{"formula": "Be2BPN4", "sg": "I-4, no. 82", "xc": "DFT (r2SCAN)", "density ρ [g/cc]": 3.33, "decomposition energy (negative if stable) [meV/atom]": 35, "cohesive energy of the solid [eV atom⁻¹]": 5.71}
{"formula": "Be3Y2N4", "sg": "Fmmm, no. 69", "xc": "DFT (r2SCAN)", "density ρ [g/cc]": 4.36, "decomposition energy (negative if stable) [meV/atom]": 270, "cohesive energy of the solid [eV atom⁻¹]": 5.59}
{"formula": "Au4MgBa3", "sg": "Cmcm, no. 63", "xc": "DFT (r2SCAN)", "density ρ [g/cc]": 8.41, "decomposition energy (negative if stable) [meV/atom]": 10, "cohesive energy of the solid [eV atom⁻¹]": 3.44, "DOS at the Fermi level [per eV per atom]": 0.56}
{"formula": "AgInSnSeS3", "sg": "Ima2", "xc": "DFT (r2SCAN)", "density ρ [g/cc]": 5.23, "decomposition energy (negative if stable) [meV/atom]": 3, "cohesive energy of the solid [eV atom⁻¹]": 3.39}
{"formula": "V11BiSr18O48", "sg": "Cm, no. 8", "xc": "DFT (r2SCAN)", "density ρ [g/cc]": 4.64, "decomposition energy (negative if stable) [meV/atom]": 16, "cohesive energy of the solid [eV atom⁻¹]": 5.87}
{"formula": "Bi7Cs3O9Te3", "sg": "P-3, no. 147", "xc": "DFT (r2SCAN)", "density ρ [g/cc]": 6.11, "decomposition energy (negative if stable) [meV/atom]": 25, "cohesive energy of the solid [eV atom⁻¹]": 3.46}
{"formula": "AgUVO6", "sg": "P21/c", "xc": "DFT (r2SCAN)", "density ρ [g/cc]": 6.23, "decomposition energy (negative if stable) [meV/atom]": -1, "cohesive energy of the solid [eV atom⁻¹]": 5.82}
{"formula": "ZnV", "sg": "Cmme, no. 67", "case": "non-spin-polarized", "xc": "DFT (r2SCAN)", "density ρ [g/cc]": 7.10, "cohesive energy of the solid [eV atom⁻¹]": 3.08, "DOS at the Fermi level [per eV per atom]": 0.843}
{"formula": "WNbC2", "sg": "P6_3/mmc, no. 194", "xc": "DFT (r2SCAN)", "density ρ [g/cc]": 11.49, "cohesive energy of the solid [eV atom⁻¹]": 7.67, "DOS at the Fermi level [per eV per atom]": 0.279}
{"formula": "D03-ordered CoFe3", "xc": "DFT (r2SCAN)", "density ρ [g/cc]": 8.22, "decomposition energy (negative if stable) [meV/atom]": 17, "cohesive energy of the solid [eV atom⁻¹]": 4.79, "DOS at the Fermi level [per eV per atom]": 0.32}
{"formula": "Be2SiC2", "sg": "P4_2/nmc, no. 137", "xc": "r²SCAN+rVV10", "density ρ [g/cc]": 2.84, "decomposition energy (negative if stable) [meV/atom]": 185, "cohesive energy of the solid [eV atom⁻¹]": 5.72}
{"formula": "Ba13Ta16O48", "sg": "P4/mmm", "xc": "DFT (r2SCAN)", "density ρ [g/cc]": 8.47, "decomposition energy (negative if stable) [meV/atom]": 25, "cohesive energy of the solid [eV atom⁻¹]": 6.96, "DOS at the Fermi level [per eV per atom]": 0.20}
{"formula": "Au2Pt6CaNaB2", "sg": "P6/mmm, no. 191", "xc": "DFT (r2SCAN)", "density ρ [g/cc]": 13.76, "decomposition energy (negative if stable) [meV/atom]": -12, "cohesive energy of the solid [eV atom⁻¹]": 5.28, "DOS at the Fermi level [per eV per atom]": 0.25}
{"formula": "RuNaO3", "sg": "R-3, no. 148", "xc": "DFT (r2SCAN)", "density ρ [g/cc]": 4.66, "decomposition energy (negative if stable) [meV/atom]": -23, "cohesive energy of the solid [eV atom⁻¹]": 4.59}
{"formula": "TiGeF6", "sg": "P-1, no. 2", "xc": "DFT (r2SCAN)", "density ρ [g/cc]": 3.16, "decomposition energy (negative if stable) [meV/atom]": -12, "cohesive energy of the solid [eV atom⁻¹]": 4.83}
{"formula": "MoTaSi2N5", "sg": "R3m, no. 160", "xc": "DFT (r2SCAN)", "density ρ [g/cc]": 7.03, "cohesive energy of the solid [eV atom⁻¹]": 6.29, "DOS at the Fermi level [per eV per atom]": 0.043}
{"formula": "Hf7Tl2N6", "sg": "R-3m, no. 166", "xc": "DFT (r2SCAN)", "density ρ [g/cc]": 13.63, "decomposition energy (negative if stable) [meV/atom]": 84, "cohesive energy of the solid [eV atom⁻¹]": 6.64, "DOS at the Fermi level [per eV per atom]": 0.28}
{"formula": "TiCuRbO3", "sg": "Cmcm, no. 63", "xc": "r²SCAN+rVV10", "density ρ [g/cc]": 3.99, "decomposition energy (negative if stable) [meV/atom]": 66, "cohesive energy of the solid [eV atom⁻¹]": 5.35}
{"formula": "BiRu4Sc3", "sg": "Im-3m, no. 229", "xc": "r²SCAN+rVV10", "density ρ [g/cc]": 9.47, "decomposition energy (negative if stable) [meV/atom]": 15, "cohesive energy of the solid [eV atom⁻¹]": 5.74, "DOS at the Fermi level [per eV per atom]": 0.36}
{"formula": "D03-ordered AlFe3", "xc": "DFT (r2SCAN)", "density ρ [g/cc]": 6.67, "decomposition energy (negative if stable) [meV/atom]": 46, "cohesive energy of the solid [eV atom⁻¹]": 4.54, "DOS at the Fermi level [per eV per atom]": 1.13, "lab value": "density 6.72 g/cm³ (DO3, listed for Cr-containing AlFe3 (about 5% Cr, minor Mo, Nb, Zr, B))"}
{"formula": "SnHfRh2", "sg": "I4/mmm, no. 139", "xc": "DFT (r2SCAN)", "density ρ [g/cc]": 12.44, "decomposition energy (negative if stable) [meV/atom]": 30, "cohesive energy of the solid [eV atom⁻¹]": 5.94, "DOS at the Fermi level [per eV per atom]": 0.54}
{"formula": "Ca5Nb35C39", "sg": "P4/m", "xc": "DFT (LDA)", "density ρ [g/cc]": 7.32, "decomposition energy (negative if stable) [meV/atom]": 101, "DOS at the Fermi level [per eV per atom]": 0.35}
{"formula": "chalcopyrite BeSiAs2", "xc": "r²SCAN+rVV10", "density ρ [g/cc]": 4.13, "decomposition energy (negative if stable) [meV/atom]": -117, "cohesive energy of the solid [eV atom⁻¹]": 4.00}
{"formula": "GaY4CaS4", "sg": "I4/m, no. 87", "xc": "DFT (r2SCAN)", "density ρ [g/cc]": 4.36, "decomposition energy (negative if stable) [meV/atom]": 84, "cohesive energy of the solid [eV atom⁻¹]": 5.27, "DOS at the Fermi level [per eV per atom]": 0.21}